When the reaction C4H9S* + H2O → BuSH + OH* at a full inhibitor layer of butanethiol (bound by BuSH + OH* → C4H9S* + H2O; 3.1 per nm²) on non-crystalline Ta2O5 with 4.7 surface OH groups per square nanometer (10 Pa gas pressure, 1.27 nm² cell) is calculated with transition-state theory on r2SCAN+rVV10 (remark: this method missed its lab check on layers' densities and losses; one patch of a glass that a learned potential made; the slab has a lower form), the log₁₀ of the net reaction rate per surface site (s⁻¹) at 150 °C, side reactions ignored is 4.6, the log₁₀ of the net reaction rate per surface site (s⁻¹) at 250 °C, side reactions ignored is 4.2, the log₁₀ of the net reaction rate per surface site (s⁻¹) at 350 °C, side reactions ignored is 3.7 and the log₁₀ of the net reaction rate per surface site (s⁻¹) at 450 °C, side reactions ignored is 3.3.
We ran r2SCAN+rVV10//rev-vdW-DF2 on AlH3(N(CH3)3) adsorbed on Al-terminated RuAl(100) precovered with 16.7 O per nm² (supercell area of 1.07 nm²) (remark: the same calculation in rev-vdW-DF2 missed its lab check on clean surfaces; the surface itself rearranges; the layer rearranges into a lower form than its reference; an adsorbed state may be short-lived; it may split as it lands; the layer has a lower arrangement that the search missed) and found that its adsorption energy ΔE_ads (exothermic negative) is -0.39 eV.
When dissociative electron attachment to gas-phase ZnBr2 yielding Br⁻ and ZnBr is calculated with r2SCAN-D4//ωB97X-D3(BJ) (remark: not checked against measurements), the 0 K thermochemical threshold energy is 0.50 eV.
When a substrate-free SnO2 film (tetragonal rutile, P42/mnm) with (100) orientation and 2 layers of cations (without adsorbed species) is calculated with r2SCAN+rVV10 (remark: not checked against measurements), the average Bader charge per cation in cation layer 1 from each surface, both sides averaged is 2.44 e.
When P21/c ZrO2 with 3.12% of the cations replaced by La and 3.12% by Ta (0 GPa, Zr30LaTaO64 quasirandom supercell, single configuration) is calculated with PBEsol (remark: not checked against measurements), the one third of the trace of the optical dielectric tensor is 5.33.
When the gas-phase dissociative ionization e⁻ + MoO2(NEtMe) → MoO2⁺ + NEtMe + 2 e⁻ is calculated with ωB97M-V//ωB97X-D3(BJ) (remark: not checked against measurements), the 0 K thermochemical threshold energy is 12.46 eV.
When Si–Si bond cleavage in Si(SiH3)F2-SiH3 (a cluster model of silicon) via acid hydrolysis with aqueous H3O⁺ (direct mechanism with no adduct intermediate, 3 additional explicit waters, etchant concentration 1 mol/L) is calculated with B3LYP-D4/C-PCM (remark: this method missed its lab check; probably too high, as the hydronium must stay beside the bond), the free-energy increase ΔG at 25 °C between the two states identified by ωB97M-V as setting the barrier is 173.1 kJ/mol.
We ran PBEsol on Pca2₁ HfO2 with 6.25% Gd on cation sites, compensated by vacancies on 1.56% of O sites (one Hf30Gd2O63 quasi-random supercell as a single-domain (111) film, equibiaxial strain of +1%, Voigt axes set with 1 on the long axis and 3 on the polarization vector counted from the fluorite structure) (remark: not checked against measurements) and found that its effective thin-film piezoelectric coefficient d33,f (substrate-clamped, along the surface normal) is -1.21 pm/V.
When gaseous Zn(NCO)2 (name: bis(isocyanato)zinc) is calculated with CCSD(T)//ωB97X-D3(BJ) (remark: not checked against measurements), the VIE is 10.98 eV, the IE_ad is 10.90 eV, the vertical first electron affinity is 0.24 eV, the EA (adiabatic) is 1.23 eV and the E(neutral) − E(anion) at the anion's equilibrium geometry is 2.70 eV.
When Si-doped t-Hf0.5Zr0.5O2 (P42/nmc, 18.8% Si on cation sites) (0 GPa, Hf13Zr13Si6O64 quasirandom supercell, single configuration) is calculated with r2SCAN (remark: not checked against measurements; the tetragonal cell is distorted, and is tetragonal only on average), the calculated E_gap (counting any defect levels) is 4.38 eV.
When the gas-phase ligand exchange SnCl4 + SiH2Cl2 → SnHCl3 + SiHCl3 is calculated with transition-state theory with Eckart tunneling on ωB97M-V//ωB97X-D3(BJ) (remark: not checked against measurements), the log10(k∞/cm³ molecule⁻¹ s⁻¹) at 100 °C is -33.6, the log10(k∞/cm³ molecule⁻¹ s⁻¹) at 200 °C is -29.7, the log10(k∞/cm³ molecule⁻¹ s⁻¹) at 300 °C is -27.1 and the log10(k∞/cm³ molecule⁻¹ s⁻¹) at 400 °C is -25.3.
When P21/c ZrO2 with 3.12% of the cations replaced by Ba, charge-balanced by O vacancies at 1.56% site concentration (epitaxial constraint: polar phase (001), biaxial strain -1%, orientation of lowest energy for this phase, 1 SQS, Zr31BaO63) is calculated with r2SCAN (remark: not checked against measurements), the energy relative to the polar orthorhombic Pca2_1 film is -27.2 meV per formula unit.
We ran HSE06 ΔSCF on r2SCAN geometries on a Ga atom (neighbours O at 1.77, 1.85, 1.89 and 1.91 Å; nearest metal Ga at 2.98 Å; 2.09 Å from the defect) at an O vacancy (charge +2; the missing O was bonded to 1 In and 2 Ga; nearest metals Ga at 1.6 Å, Ga at 2.1 Å, In at 2.3 Å, In at 3.3 Å and Zn at 3.6 Å) in amorphous InGaZnO4 cooled from the melt at 270 K/ps (remark: not checked against measurements; a learned potential made the glass; includes a lasting rearrangement of the glass; without the cell's charged background, about 0.2 eV higher per unit of positive charge) and found that its EB(Ga 2p) − ⟨EB(Ga 2p, defect-free film)⟩ is 0.34 eV.
When the gas-phase ion-pair formation e⁻ + AlH(NHtBu) → AlH⁻ + NHtBu⁺ (rearranged) + e⁻ is calculated with CCSD(T)//ωB97X-D3(BJ) (remark: not checked against measurements), the 0 K thermochemical threshold energy is 7.64 eV.
We ran PBE0-D3(BJ) on gaseous CI2 and found that its S–T gap (positive when the singlet is lower) is 20.3 kJ/mol.
When the band of the skeletal bend at Hf bonded to five O (mixed with the Hf-O stretch of O bonded to two Hf; skeletal bend at Hf bonded to seven O; the higher in wavenumber of 2 such; one mode per cell) at the reacting site after the step O-H* + Hf(OMe)4 → O-Hf(OMe)3* + MeOH on hydroxylated monoclinic HfO2(-111) slab carrying 2.3 bridging and 2.3 terminal OH groups per square nanometer (1.3 nm² surface cell) is calculated with r2SCAN+rVV10 (remark: such values missed their lab check in r2SCAN+rVV10; the product may have lower forms), the harmonic vibrational wavenumber ν̃ is 547 1/cm and the harmonic frequency with H replaced by D is 534 1/cm.